DFT results

Formula; Symmetry; System; lab value; Functional; Remark; Result
NbAgCs2S4(010); Fddd, no. 70; 17.6-Å-thick slab; -; r2SCAN; -; E_vac − E_VBM 4.8 eV
AlCu6Mg; P-6m2, no. 187; neutral point defect C_i, 24 atoms/cell; -; r2SCAN; -; electronic density of states near the Fermi level (within about 0.4 eV) 0.269 states/eV per atom
Al4Ga3InSe8; P3m1, no. 156; point defect Fe_Ga (site 3 of 3), 1 out of 9; -; HSE06+D3(BJ); -; "calculated HOMO-LUMO gap 1.151 eV; total spin moment per cell 3 μ_B; maximum local spin moment 3.260 μ_B"
GeSb4S7; P21/m; -; -; r2SCAN+rVV10; -; "a-axis length 11.34 angstrom; b-axis lattice constant 3.814 angstrom; c 13.98 angstrom"
delta′-Ti2N; -; point defect As_Ti, 1 out of 20; -; r2SCAN; -; substitution energy E_sub 3.3 eV
Cu2Sb2S5; -; two-dimensional structure; -; r2SCAN+D3(BJ)-ATM; -; work function Φ 6.0 eV
Al3Ga3P2As4; Pmm2, no. 25; point defect Si_As (next to 1 Al and 3 Ga), 25% Si substitution; -; r2SCAN; -; "a-axis length 3.896 angstrom; b-axis lattice constant 11.93 angstrom; c 5.668 angstrom; mean distance between the dopant and its 4 nearest neighbours 2.449 angstrom; change in average atomic volume -0.133 %"
Nb2MgS4(001); Pnnm, no. 58; 5.0-Å-thick slab; -; r2SCAN; -; surface energy per unit area 1.4 J m-2
Co3Sn4; R-3m; (0001) surface, 8.8 Å film; -; PBEsol; -; work function Φ 4.1 eV
post-perovskite CoNaF3; -; point defect Cl_F (site 1 of 2), 1 out of 18; -; r2SCAN+rVV10; doubtful: the cell isn't fully relaxed; substitution energy E_sub 2.7 eV
HfTi4C5; R-3m; neutral C vacancy (site 3 of 3), 40-atom cell, from the pure elements; -; PBEsol; -; E_form 1.0 eV
hcp Al; P63/mmc; -; Al (phase not stated): band gap 0 eV (a metal, no gap); HSE03; -; calculated E_g 0.0 eV
AlCr4Te8; F-43m, no. 216; -; -; MACE-MPA-0 (machine-learned potential); -; "modulus of rigidity (Hill average) 16.82 GPa; VRH-averaged elastic modulus E 43.47 GPa; stiffness matrix element C11 52.03 GPa; stiffness matrix element C12 26.37 GPa; stiffness matrix element C44 20.16 GPa; polycrystalline Poisson's ratio ν (Hill average) 0.292"
beta-Ga2Se3; Cc; Sc substituting for Ga (site 2 of 2), 1 in 20; -; r2SCAN+D3(BJ); -; substitution energy E_sub -2.0 eV
Ge9C; R3m; Si substituting for Ge (site 8 of 9), 1 in 36; -; PBEsol; -; electronic density of states near the Fermi level (within about 0.4 eV) 0.099 states/eV per atom
HgZn6Te7; P1; neutral Te vacancy (site 2 of 7), 28-atom cell, from the pure elements; -; PBEsol; -; E_form 3.0 eV
lithium niobate-type TiMgO3; -; point defect Mn_Ti, 12.5% Mn substitution; -; PBEsol; -; "total spin moment per cell 3 μ_B; maximum local spin moment 2.452 μ_B"
Sn3Al2Ba3; P2_1/m, no. 11; neutral point defect Sn_Al, 32 atoms/cell; -; r2SCAN; -; "average outward movement of the atoms coordinating the defect site 0.117 angstrom; maximum host-atom displacement Δr_max 0.196 angstrom"
SnPb3O6(11-20); R-3, no. 148; 11.9-Å-thick slab; -; HSEsol; -; E_vac − E_VBM 5.8 eV
Sc2GaAlN4; I-4; neutral N interstitial, 32-atom cell; -; PBEsol; -; "total spin moment per cell 1 μ_B; maximum local spin moment 0.160 μ_B"
Ni4Pt(110); I4/m, no. 87; 8.0-Å-thick slab; -; LDA; -; "electronic density of states near the Fermi level (within about 0.2 eV) 1.829 states/eV per atom; spin polarization near the Fermi level -63.45 %; maximum local spin moment 0.720 μ_B"
VLuO3(100); Pnma, no. 62; 11.1-Å-thick slab; -; r2SCAN; -; E_vac − E_VBM 3.7 eV
Co2FeSi; Fm-3m; Sn substituting for Fe, 25% Sn; -; r2SCAN; -; "electronic density of states near the Fermi level (within about 0.4 eV) 0.241 states/eV per atom; spin polarization near the Fermi level 16.28 %; total spin moment per cell 19.99 μ_B; maximum local spin moment 3.114 μ_B"
Heusler YAu2In; Fm-3m; -; -; r2SCAN; -; calculated E_g 0.0 eV
CaZn2Al2; Cmme; Tl substituting for Al (5-fold site), 1 in 12; -; BEEF-vdW; -; electronic density of states near the Fermi level (within about 0.4 eV) 0.346 states/eV per atom
Ga2Au5Ge2; C2/m, no. 12; -; -; PET-OMAD-S (machine-learned potential); without LO-TO splitting; highest phonon wavenumber at q = 0 (without LO–TO splitting) 213 cm-1
Al2B3P4As; R3m; (11-20) surface, 5.2 Å film; -; r2SCAN; -; work function Φ 5.1 eV
MnMg3N3; Cmcm, no. 63; neutral point defect V_Mg (5-fold site), 28 atoms/cell; -; BEEF-vdW; -; "total spin moment per cell 2 μ_B; maximum local spin moment 1.827 μ_B"
Ga5InSr3Ba2; P-6m2, no. 187; -; -; r2SCAN; -; "a-axis length 5.906 angstrom; c 10.74 angstrom"
Cu3HgAg3Pt; Pmmm, no. 47; -; -; PBEsol; doubtful: the cell and its end members may not have kept one structure; excess enthalpy over a mechanical mixture of Pmmm PtHg4Cu3 and Pmmm PtAg4Cu3 -13.07 meV/atom
AgW(100); Cmme, no. 67; 6.3-Å-thick slab; -; LDA; -; electronic density of states near the Fermi level (within about 0.2 eV) 0.573 states/eV per atom
D03-ordered AlFe3; -; point defect Re_Fe (next to 8 Fe), 1 out of 24; -; r2SCAN+rVV10; doubtful: it includes the strain energy of another functional's geometry; substitution energy E_sub 0.9 eV